DFT results

crystal & space group & system & functional & remark & m_e* [m₀] & lab value \\
\hline
ordered Sn0.25Si0.75O2 & Fmm2 & - & PBEsol & - & 0.88 & - \\
HfS2O6 & Pa-3 & - & PBE & - & 1.06 & - \\
ordered In0.125Ga0.875P & P3m1 & (0001)-plane biaxial strain: +2% & LDA & - & 0.17 & - \\
SiO2 & P6222 & +3% uniaxial strain along [0001], other dimensions held & TPSS & - & 0.53 & SiO2 (amorphous): electron mass = 0.5 m_e (film, tunnelling effective mass, thermally grown thin oxide, Fowler-Nordheim tunnelling) \\
Y2Sc2GaN5 & R3m & same cell size and shape as Y2Sc2InN5 & PBEsol & - & 0.29 & - \\
In3AlP2As2 & R3m & same cell size and shape as Ga3AlP2As2 & PBE & - & 0.33 & - \\
ordered Ge0.3Si0.7 & R3m & - & GFN1-xTB (tight binding) & doubtful: the gap is so narrow that the bands may be inverted & 0.31 & - \\
ordered Sn0.5Si0.5O2 & C2221 & - & PBEsol & - & 0.54 & - \\
BaAl2SnO6 & R32 & at 2.5 GPa & WC & doubtful: the gap is so narrow that the bands may be inverted & 0.18 & - \\
Al6P5As & P3m1 & - & PBE & - & 0.35 & - \\
Zr2TiGeO8 & Cm & at 5 GPa & LAK & - & 1.85 & - \\
SnGeSTe & R3m & +2.25% shear deformation between [1-100] and [0001] & optB88-vdW & - & 0.20 & - \\
rock-salt AgBr & Fm-3m & - & revPBE+D3(BJ) & - & 0.20 & electron mass = 0.288 m_e (rocksalt, polaron mass, cyclotron resonance) \\
LaYAl2O6 & R32 & uniaxially strained by +2.4% along [0001] & PBEsol & - & 1.27 & - \\
InSbSe3 & R3m & -0.75% biaxial strain in the (0001) plane & r2SCAN+D3(BJ) & - & 0.18 & - \\
HfSn2SiO8 & Pmmm & +2% biaxial strain in (001), no Poisson relaxation & PBE & - & 0.25 & - \\
ordered Hf0.75Zr0.25S2 & C2/m & uniaxially strained by +3% along [001] & PBE+D3(BJ) & - & 0.56 & - \\
Li2TaNbO6 & R3 & +1.5% biaxial strain in the (11-20) plane & PBEsol & - & 1.01 & - \\
1T-SnSSe & - & (0001)-plane biaxial strain: +0.5% & PBEsol+D3(BJ) & - & 0.26 & - \\
Pb2BiNbO6 & Amm2 & - & PBE & doubtful & 0.71 & - \\
strontium magnesium tungstate & I4/m & uniaxially strained by -0.8% along [001] & PBEsol & - & 1.14 & - \\
LuGaO3 & C2/m & - & PBEsol & - & 0.34 & - \\
Cd2ZnS3 & I-4m2 & - & LDA & - & 0.14 & - \\
GeSnBr2I2 & R3m & - & LDA & - & 0.33 & - \\
ordered Cd0.5Zn0.5Te & R3m & -3.6% biaxial strain in (0001), no Poisson relaxation & revTPSS & - & 0.09 & - \\
AlInGa2O6 & P-3m1 & - & PBEsol & - & 0.24 & - \\
SrPbTi2O6 & I-42m & - & PBE & - & 0.62 & - \\
Cd4SSeTe2 & Pm & at 2 GPa & PBE+D3 & - & 0.06 & - \\
CaHfO2 & R3m & - & PBE & - & 0.78 & - \\
Ge2SbBiS5 & P3m1 & - & rev-vdW-DF2 & - & 0.23 & - \\
Ba2HgGa2O6 & R-3m & - & PBE+D3 & - & 0.22 & - \\
ordered Sc0.5In0.5N & P4/mmm & - & PBE & doubtful & 0.33 & - \\